At the r2SCAN+rVV10 level, Mo(C6H6)2 adsorbed on a full inhibitor layer of acetylacetone (enol) (bound by Hacac + NH2* → C5H7O2* + NH3; 3.4 per nm²) on a-Si3N4 with 4.3 NH2/nm² and 4.3 NH/nm² (1.16 nm² cell) (remark: one patch of a glass that a learned potential made; the slab has a lower form) shows a minimum interatomic distance between H of the adsorbed molecule and O of the inhibitor layer of 2.44 Å, a z-position of the precursor Mo relative to the top heavy atom of the undisturbed layer of 2.6 Å and a total Bader charge of the adsorbed molecule of 0.02 e.
According to r2SCAN+rVV10, tricarbonyl(trimethylenemethane)ruthenium adsorbed on a full inhibitor layer of HCOOH (bound by HCOOH → CHO2* + ½ H2; 6.7 per nm²) on bare Cu(111) (1.48 nm² cell) has a minimum interatomic distance between H of the adsorbed molecule and O of the inhibitor layer of 2.41 Å, a z-position of the precursor Ru relative to the top heavy atom of the undisturbed layer of 3.9 Å and a total Bader charge of the adsorbed molecule of -0.01 e.